ordered Sb2Te0.5Se2.5 [P21/m], (301)-oriented surface / r2SCAN+rVV10 / surface energy 0.26 J/m^2
MoO3 [R3c], temperature: 300 / r2SCAN+U / lattice thermal conductivity along the most conductive direction at 300 K (BTE, r2SCAN+U) 5.64 W/mK / orientation-averaged κph at 300 K with all elements monoisotopic (Boltzmann transport, r2SCAN with a Hubbard U correction) 5.69 W/mK / relative weight of four-phonon processes in the scattering of heat-conducting phonons at 300 K (r2SCAN+U Boltzmann transport) 9.0 % / MFP above which phonons contribute half of κL at 300 K from the Boltzmann transport equation with r²SCAN+U 10.7 nm / lattice thermal conductivity along the a axis at 300 K from the Boltzmann transport equation with r2SCAN+U 5.64 W/mK / b-axis κL at 300 K from the phonon BTE with r2SCAN+U 5.64 W/mK
MgCd2As2 [P-3m1] / TASK / calculated E_gap 1.11 eV
Ti2V7Ag3Cd4 [P4/mmm], spin-orbit: if heavy / r2SCAN with the coupling to phonons / electronic heat capacity coefficient calculated with r2SCAN, after any correction for spin-orbit interaction 113.51 mJ/(mol K²)
delafossite CuScO2 [R-3m] / r2SCAN+U / wavenumber of the strongest IR band 352 cm^-1 / integrated molar absorption coefficient of the strongest IR line 2117 km/mol per formula unit / total IR intensity per unit volume 58.78 km/mol per Å³ / strength of the most intense infrared absorption line normalised to the summed strength of all lines 71 % / ω_max(Γ) without LO-TO splitting 693 cm^-1
CuAlSi2As4 [I-4], temperature: 300 / r2SCAN / κL along c at 300 K (r2SCAN-BTE) 30.19 W/mK
ZrNb13N [P4/mmm] / r2SCAN / magnetic moment per atom 0.00 μ_B/atom
Ba4Pt9Au3 [R-3m], (0001)-oriented surface / r2SCAN / surface energy 0.83 J/m^2
CoScTe [F-43m] / HSE06 / calculated minimum vertical gap between the valence and conduction bands 1.71 eV
Be2Al2O5 [P2221] / r2SCAN / E_f -2.75 eV/atom
RbCuO [I4/mmm], temperature: 300 / HSE06 / lattice part of the thermal conductivity parallel to c at 300 K (Boltzmann transport theory, HSE06 hybrid DFT) 1.49 W/mK
Be5Si3 [P3m1] / PBEsol / bulk elastic modulus 76 GPa
KAsP2S6 [P1] / r2SCAN / E_f -0.48 eV/atom
CoVO4 [Cc] / r2SCAN+U with independent particles and r2SCAN+U's gap / difference in optical absorption threshold between polarizations 0.04 eV / high-frequency dielectric constant ε∞ in the independent-particle approximation 9.60
TaReB [Pmma], (101) surface / r2SCAN / surface energy 3.70 J/m^2
BiAuTe3 [R3m] / r2SCAN+D4 / calculated E_gap 0.00 eV